First-principles data

Compound  Space group  Method  Result
Pd15AlSn4  P4/mmm  r2SCAN  small-sphere absorption in water over the 400–700 nm range 13 μm²/μm³; small-sphere absorption in water over the 700–1350 nm range 2.8 μm²/μm³
triclinic C10H28Cl4P4Si  P-1, no. 2  HSE06  computed minimum vertical gap between the valence and conduction bands 4.60 eV; computed E_gap with SO coupling 4.53 eV
orthorhombic B7IrY3  Cmcm, no. 63  r2SCAN  Fermi-level DOS projected onto Y 4d orbitals (per eV per Y atom) 0.43; Fermi-level DOS projected onto Ir 5d orbitals (per eV per Ir atom) 0.36; Fermi-level DOS projected onto B 2p orbitals (per eV per B atom) 0.077
tetragonal F6Fr2Mo  I4/mmm, no. 139  r2SCAN+U shifted to the HSE06 gap  computed E_onset − E_g 3.61 eV; threshold energy for direct absorption of 10 per micrometer 5.97 eV; optical absorption coefficient for vertical transitions at a wavelength of 589 nm 0.00 per μm; photovoltaic efficiency limit of a 0.5 μm film from direct optical transitions 0.0 %
rhombohedral Mg4Ni5Sb4  R3m, no. 160  r2SCAN  DOS(E_F) 0.45 per eV per atom
CsSm2CuS4  Cmcm  r2SCAN+rVV10  a-axis electron effective mass 0.30 m_0; electron effective mass m_e* along the b direction 0.98 m_0; effective electron mass in the c direction 1.8 m_0
monoclinic Cu3O16P4Sb  Pm, no. 6  r2SCAN  formation energy per atom -1.73 eV atom⁻¹
hexagonal Mn12P7Zr2  P-6, no. 174  r2SCAN  maximum integrated spin magnetization within an atomic sphere 3.60 μB